Simulation summary

A (023) slab of hafnium copper nitride Hf4CuN2 (Cmcm) was studied in r2SCAN meta-GGA, where its surface formation energy equals 2.20 J/m^2.
Hg3S2Te (Cc) was studied in r2SCAN meta-GGA, where its D_calc equals 7.60 g cm⁻³, its decomposition energy (negative if stable) equals 37 meV/atom, its cohesive energy equals 1.78 eV atom⁻¹ and its density of states at the Fermi energy equals 0.00 per eV per atom.
SbSc3Te2 (C2/m) was studied in r2SCAN+rVV10, where its E_f equals -1.27 eV atom⁻¹.
the yttrium copper telluride Y4CuTe3 (Cmcm) was studied in HSE06 hybrid DFT, where its calculated electronic band gap equals 0.00 eV.
Pd6Au5As (Immm) was studied in r2SCAN meta-GGA, where its D_calc equals 14.55 g cm⁻³, its decomposition energy (negative if stable) equals 3 meV/atom, its cohesive energy equals 3.91 eV atom⁻¹ and its density of states at the Fermi energy equals 0.28 per eV per atom.
intermetallic Mg2Ag5Sn (P4/mmm) was studied in r2SCAN+rVV10, where its calculated electronic band gap equals 0.00 eV.
Within r2SCAN meta-GGA, a neutral Sr monovacancy (V(Sr)) in strontium phosphide SrP (P-62m) is found to have a change in total cell magnetization due to one vacancy of 0.81 μB.
Within HSE06 hybrid DFT, the cadmium zinc telluride CdZnTe2 (I-42d) is found to have a calculated electronic band gap of 1.78 eV.
the lanthanum indium niobium oxide La7InNb24O72 (P1) was studied in r2SCAN meta-GGA, where its volume per atom equals 13.9 Å³/atom.
CuHgInTe3 (C2221) was studied in HSE06 hybrid DFT, where its calculated electronic band gap equals 0.60 eV.
A (01-11) slab of iridium silicide Ir3Si2 (P-3m1) was studied in r2SCAN meta-GGA, where its surface formation energy equals 2.15 J/m^2.
Within r2SCAN meta-GGA, the (10-12) surface of Hf4NbN5 (P-6m2) is found to have a surface formation energy of 1.92 J/m^2.
Within r2SCAN meta-GGA, the lithium palladium arsenide LiPd6As (P4/mmm) is found to have an E_f of -0.22 eV atom⁻¹.
Br3GdI3Na3 (R3) was studied in r2SCAN+rVV10, where its E_f equals -1.70 eV atom⁻¹.
A (100) slab of SO2 (sulfur dioxide) (Aea2) was studied in RPBE, where its RPBE ΔE_ads(*H) equals 0.23 eV.
Within r2SCAN meta-GGA, a neutral C monovacancy (V(C)) in hafnium molybdenum carbide Hf2MoC3 (P-3m1) (in the carbon-rich limit) is found to have an E_f of 0.13 eV.
Within r2SCAN+rVV10, intermetallic Ga7AlBi8 (F-43m) is found to have a modulus of elasticity in shear of 24 GPa and an elastic modulus (E) of 62 GPa.
Within r2SCAN+U ΔSCF, scaled to measurement, Ba2P2S6 (barium hexathiohypodiphosphate) (P21/c) is found to have an estimated position of the lowest-energy 4f–5d absorption of trivalent cerium of 3.40 eV.
Er2GaS (Cmcm) was studied in HSE06 hybrid DFT (remark: 4f levels left out), where its calculated electronic band gap equals 0.00 eV.
In4SiO8 (C2/m) was studied in DD-RSH-CAM with spin-orbit coupling, where its offset of the lowest direct gap above the band gap calculated with DD-RSH-CAM equals 0.18 eV.
Within an optimally tuned hybrid (PBE-based, with a spin-orbit correction), hafnon (hafnium silicate) is found to have a calculated E_g,dir − E_g,fund (OT hybrid functional) of 0.41 eV.
In the lab, Bi2O3 (P21/c) shows a cohesive energy of 3.61 eV per atom (heats of formation). In the lab, Bi2O3 (α (bismite), P21/c) shows a density of 9.371 g/cm³ (X-ray). epsilon-bismuth oxide was studied in r2SCAN meta-GGA, where its D_calc equals 8.51 g cm⁻³, its decomposition energy (negative if stable) equals -40 meV/atom and its cohesive energy equals 3.90 eV atom⁻¹.
K3MnV2O8 (C2/m) was studied in r2SCAN+U, where its magnetic moment equals 0.00 μB/atom.
A neutral Ga monovacancy (V(Ga)) in BCu2GaSe4 (I-4) (in the gallium-rich limit) was studied in r2SCAN+rVV10, where its E_f equals 2.27 eV.